At the r2SCAN level, BrLaMoO4 (No. 2) shows a D_calc of 4.52 g/cm3, an energy relative to competing phases of 16 meV atom⁻¹ and an E_coh of 5.85 eV per atom.
According to r2SCAN, In2IrO6 (P42/mnm) has a D_calc of 7.79 g/cm3 and an E_coh of 4.50 eV per atom.
According to r2SCAN, CsAuClF2 (I4/mmm) has a D_calc of 5.18 g/cm3, an energy relative to competing phases of 44 meV atom⁻¹ and an E_coh of 3.12 eV per atom.
At the r2SCAN level, AuCdF7 (No. 2) shows a D_calc of 6.31 g/cm3, an energy relative to competing phases of 14 meV atom⁻¹ and an E_coh of 2.69 eV per atom.
According to r²SCAN+rVV10, Ba(OH)2·2H2O (No. 8) has a D_calc of 3.33 g/cm3, an energy relative to competing phases of 35 meV atom⁻¹ and an E_coh of 3.98 eV per atom.
At the r2SCAN level, NbO4Rh (No. 109) shows a D_calc of 6.42 g/cm3, an energy relative to competing phases of -12 meV atom⁻¹ and an E_coh of 5.94 eV per atom.
According to r2SCAN, IrMnP (No. 216) has a D_calc of 10.86 g/cm3, an energy relative to competing phases of 184 meV atom⁻¹, an E_coh of 5.03 eV per atom and a density of states at the Fermi level of 0.58 per eV per atom.
According to PBE, CoH7Mg2 (No. 225) has a D_calc of 2.86 g/cm3, an energy relative to competing phases of 125 meV atom⁻¹ and an E_coh of 2.48 eV per atom.